1. single Br-for-Zr substitution 4.3 Å under the terminating Si plane of ZrSi2(021), axes c < a < b, Br relaxes off the site: r2SCAN+rVV10 on rescaled rev-vdW-DF2 geometries (remark: the same calculation in rev-vdW-DF2 missed its lab check on pure metals; metastable, as a structure with a displaced host atom lies lower) E_sub (Br from HBr(g) − ½H2(g), Zr to Zr(s)) 6.64 eV
2. Sc-terminated ScSi(010) slab with one Ti atom substituted for Sc in its uppermost atomic plane, axes c < a < b: BEEF-vdW on rescaled rev-vdW-DF2 geometries (remark: the same calculation in rev-vdW-DF2 missed its lab check on pure metals) formation energy of substitutional Ti on the Sc site (referenced to the elemental solids) 0.75 eV, solute segregation energy (zero at the corresponding site 4.8 Å deep, negative where this site is more stable) 0.34 eV
3. single Mn dopant replacing a host atom 2.2 Å under the W(110) surface: r2SCAN+rVV10 on rescaled rev-vdW-DF2 geometries (remark: the same calculation in rev-vdW-DF2 missed its lab check on pure metals) substitution energy E_sub (references: gas-phase Mn atom, bulk solid W) -2.91 eV, solute segregation energy (zero at the corresponding site 4.4 Å deep, negative where this site is more stable) -0.03 eV
4. Ni in place of one Rh atom 0.5 Å below the Si-terminated MnP-type RhSi(011) surface, axes b < a < c: BEEF-vdW on rescaled rev-vdW-DF2 geometries (remark: the same calculation in rev-vdW-DF2 missed its lab check on pure metals) substitutional formation energy referenced to ferromagnetic solid Ni and to solid Rh 0.50 eV, solute segregation energy (zero at the corresponding site 3.3 Å deep, negative where this site is more stable) -0.13 eV
5. Al on Ir's site in amorphous Ir45Ta55, mean over sites: RPBE on r2SCAN geometries (remark: not checked against measurements; a learned potential made the glass; only 2 sites gave a value) substitutional defect formation energy (bulk Al and bulk Ir reservoirs) 0.09 eV
6. In in place of one Ti atom 4.7 Å below the Si-terminated C54-TiSi2(111) surface, axes a < b < c: r2SCAN+rVV10 on rescaled rev-vdW-DF2 geometries (remark: the same calculation in rev-vdW-DF2 missed its lab check on pure metals; the clean surface is partly reconstructed) ΔE for host + InH3(g) → host with In in place of one Ti + 3/2 H2(g) + Ti(s) 2.36 eV
7. Sb_Si defect 0.3 Å beneath the Ni/Si-terminated (111) surface of NiSi, lattice parameters b < a < c: RPBE on rescaled rev-vdW-DF2 geometries (remark: the same calculation in rev-vdW-DF2 missed its lab check on pure metals) ΔE for host + SbH3(g) → host with Sb in place of one Si + 3/2 H2(g) + Si(s) -1.34 eV, solute segregation energy (zero at the corresponding site 4.9 Å deep, negative where this site is more stable) -1.78 eV
8. single Cl dopant replacing a host atom 2.2 Å under the Rh(111) surface: r2SCAN+rVV10 on rescaled rev-vdW-DF2 geometries (remark: the same calculation in rev-vdW-DF2 missed its lab check on pure metals; the slab may have a lower magnetic state) E_sub (Cl from HCl(g) − ½H2(g), Rh to Rh(s)) 3.56 eV, solute segregation energy (zero at the corresponding site 4.3 Å deep, negative where this site is more stable) -0.08 eV
9. C in place of one Ti atom 1.1 Å below the Si/Ti-terminated Ti5Si3(0001) surface, C relaxes off the site: RPBE on rescaled rev-vdW-DF2 geometries (remark: the same calculation in rev-vdW-DF2 missed its lab check on pure metals) substitutional incorporation energy (C supplied by gaseous CH4 minus 2 H2, displaced Ti going to crystalline Ti) 5.53 eV, solute segregation energy (zero at the corresponding site 3.8 Å deep, negative where this site is more stable) 0.07 eV
10. Ge in place of one Ni atom 4.2 Å below the Al/Ni-terminated NiAl(110) surface: rev-vdW-DF2 (remark: this method missed its lab check on pure metals) E_sub (Ge from Ge(s), Ni to FM Ni(s)) 2.46 eV
11. Bi substituted at the W position in non-crystalline WN, mean across local environments, one per site: PBEsol on r2SCAN geometries (remark: not checked against measurements; a learned potential made the glass) substitutional defect formation energy (bulk Bi and bulk W reservoirs) 3.45 eV
12. single S-for-Nb substitution in the uppermost atomic plane of Nb(110), S does not stay on-site when relaxed: BEEF-vdW on rescaled rev-vdW-DF2 geometries (remark: the same calculation in rev-vdW-DF2 missed its lab check on pure metals) substitution energy of S for Nb (S referenced to gas-phase H2S minus H2, Nb to solid Nb) -1.87 eV, solute segregation energy (zero at the corresponding site 4.6 Å deep, negative where this site is more stable) -1.61 eV
13. single B dopant replacing a host atom 2.3 Å under the Pt(111) surface, B does not stay on-site when relaxed: RPBE on rescaled rev-vdW-DF2 geometries (remark: the same calculation in rev-vdW-DF2 missed its lab check on pure metals) ΔE for host + BH3(g) → host with B in place of one Pt + 3/2 H2(g) + Pt(s) -1.55 eV, solute segregation energy (zero at the corresponding site 4.6 Å deep, negative where this site is more stable) -0.56 eV
14. S in place of one Al atom 2.2 Å below the Al/Rh-terminated RhAl(110) surface: BEEF-vdW on rescaled rev-vdW-DF2 geometries (remark: the same calculation in rev-vdW-DF2 missed its lab check on pure metals) substitution energy of S for Al (S referenced to gas-phase H2S minus H2, Al to solid Al) 3.22 eV, solute segregation energy (zero at the corresponding site 4.3 Å deep, negative where this site is more stable) -0.72 eV
15. Ti in place of one Ir atom 3.8 Å below the Ir(100) surface: r2SCAN+rVV10 on rescaled rev-vdW-DF2 geometries (remark: the same calculation in rev-vdW-DF2 missed its lab check on pure metals; the real surface reconstructs, unlike this one) formation energy of substitutional Ti on the Ir site (referenced to the elemental solids) -2.59 eV
16. Br in place of one Ni atom in the top plane of the ferromagnetic Ni(111) surface, Br relaxes off the site: r2SCAN+rVV10 on rescaled rev-vdW-DF2 geometries (remark: the same calculation in rev-vdW-DF2 missed its lab check on pure metals) substitutional defect formation energy E_f (Br source: gaseous HBr − ½ H2, Ni sink: ferromagnetic solid Ni) -0.74 eV, solute segregation energy (zero at the corresponding site 4.0 Å deep, negative where this site is more stable) -3.86 eV
17. Nb substituted at the Ru position in non-crystalline Ru50Ta50, mean across local environments, one per site: r2SCAN meta-GGA (remark: not checked against measurements; a learned potential made the glass; only 2 sites gave a value) substitutional defect formation energy (bulk Nb and bulk Ru reservoirs) 0.58 eV
18. single Sc dopant replacing a host atom 4.2 Å under the Ru(0001) surface: r2SCAN+rVV10 on rescaled rev-vdW-DF2 geometries (remark: the same calculation in rev-vdW-DF2 missed its lab check on pure metals) formation energy of substitutional Sc on the Ru site (referenced to the elemental solids) -0.17 eV
19. Si-terminated TaSi2(10-12) slab with one Ag atom substituted for Si in its uppermost atomic plane: BEEF-vdW on rescaled rev-vdW-DF2 geometries (remark: the same calculation in rev-vdW-DF2 missed its lab check on pure metals) formation energy of substitutional Ag on the Si site (referenced to the elemental solids) 1.40 eV, solute segregation energy (zero at the corresponding site 4.2 Å deep, negative where this site is more stable) -1.15 eV
20. P in place of one Mo atom 2.5 Å below the Mo(111) surface: BEEF-vdW on rescaled rev-vdW-DF2 geometries (remark: the same calculation in rev-vdW-DF2 missed its lab check on pure metals) ΔE for host + PH3(g) → host with P in place of one Mo + 3/2 H2(g) + Mo(s) 0.18 eV, solute segregation energy (zero at the corresponding site 5.2 Å deep, negative where this site is more stable) -0.03 eV
21. Ta in place of one Si atom 4.2 Å below the Ru/Si-terminated CsCl-type RuSi(110) surface: r2SCAN+rVV10 on rescaled rev-vdW-DF2 geometries (remark: the same calculation in rev-vdW-DF2 missed its lab check on pure metals) formation energy of substitutional Ta on the Si site (referenced to the elemental solids) 0.43 eV
22. Zn substituting for one Si atom at a depth of 4.6 Å in Si-terminated NiSi2(111): RPBE on rescaled rev-vdW-DF2 geometries (remark: the same calculation in rev-vdW-DF2 missed its lab check on pure metals) formation energy of substitutional Zn on the Si site (referenced to the elemental solids) -0.25 eV
23. Al in place of one Si atom 4.5 Å below the Si-terminated hexagonal MoSi2(10-11) surface: rev-vdW-DF2 (remark: this method missed its lab check on pure metals) formation energy of substitutional Al on the Si site (referenced to the elemental solids) 0.07 eV
24. B in place of one N atom 4.3 Å below the TiN(100) surface: r2SCAN+rVV10 on rescaled rev-vdW-DF2 geometries (remark: the same calculation in rev-vdW-DF2 missed its lab check on pure metals) substitution energy (B taken from gaseous BH3 minus 3/2 H2, N returned to gaseous NH3 minus 3/2 H2) 0.73 eV
25. C in place of one Si atom 4.4 Å below the Co/Si-terminated CoSi(100) surface: rev-vdW-DF2 (remark: this method missed its lab check on pure metals; the clean slab may be magnetic) substitutional incorporation energy (C supplied by gaseous CH4 minus 2 H2, displaced Si going to crystalline Si) 4.70 eV
26. Ge_Al in Al3Sc(111) (top surface layer, Al/Sc-terminated): r2SCAN+rVV10 on rescaled rev-vdW-DF2 geometries (remark: the same calculation in rev-vdW-DF2 missed its lab check on pure metals) formation energy of substitutional Ge on the Al site (referenced to the elemental solids) -0.49 eV, solute segregation energy (zero at the corresponding site 4.9 Å deep, negative where this site is more stable) -0.54 eV
27. substitutional Mo at the Al site 4.1 Å below the Al/Co-terminated CoAl(110) surface: RPBE on rescaled rev-vdW-DF2 geometries (remark: the same calculation in rev-vdW-DF2 missed its lab check on pure metals) formation energy of substitutional Mo on the Al site (referenced to the elemental solids) 1.63 eV
28. single Cl dopant replacing a host atom 2.2 Å under the Ti(0001) surface, Cl does not stay on-site when relaxed: rev-vdW-DF2 (remark: this method missed its lab check on pure metals; magnetic, but relaxed without spin; a whole plane shifted sideways, so it may depend on the slab's size; metastable, as a structure with a displaced host atom lies lower) E_sub (Cl from HCl(g) − ½H2(g), Ti to Ti(s)) 0.70 eV
29. Si-terminated Mo3Si(110) slab with one F atom substituted for Si in its uppermost atomic plane, F does not stay on-site when relaxed: r2SCAN+rVV10 on rescaled rev-vdW-DF2 geometries (remark: the same calculation in rev-vdW-DF2 missed its lab check on pure metals) E_sub (F from HF(g) − ½H2(g), Si to Si(s)) 1.24 eV, solute segregation energy (zero at the corresponding site 3.2 Å deep, negative where this site is more stable) -3.73 eV
30. Cu in place of one Al atom 4.2 Å below the Al/Ru-terminated RuAl(110) surface: BEEF-vdW on rescaled rev-vdW-DF2 geometries (remark: the same calculation in rev-vdW-DF2 missed its lab check on pure metals) formation energy of substitutional Cu on the Al site (referenced to the elemental solids) 2.23 eV
31. As substituting for one Al atom at a depth of 5.4 Å in Al-terminated Al3Ti(110): rev-vdW-DF2 (remark: this method missed its lab check on pure metals) ΔE for host + AsH3(g) → host with As in place of one Al + 3/2 H2(g) + Al(s) -1.08 eV
32. single Ga dopant replacing a host atom 4.7 Å under the Al(111) surface: RPBE on rescaled rev-vdW-DF2 geometries (remark: the same calculation in rev-vdW-DF2 missed its lab check on pure metals) ΔE for host + GaH3(g) → host with Ga in place of one Al + 3/2 H2(g) + Al(s) -1.05 eV